Simulation summary

| Crystal | Space group | Theory | Hill-averaged shear modulus G_H [GPa] | Aggregate Young's modulus Y (VRH) [GPa] | Enthalpy of mixing ΔH_mix from the F-43m end members GaP and GaSb [meV/atom] | Poisson's ratio ν_H in the Hill approximation | Hardness (Vickers, empirical estimate) [GPa] | Longitudinal wave velocity of the polycrystalline aggregate [km/s] |
|---|---|---|---|---|---|---|---|---|
| ordered GaSb0.75P0.25 | No. 215 | PET-MAD-S 1.6 (machine-learned potential) | 32.20 | 80.60 | 51.67 | 0.252 | 4.862 | 4.286 |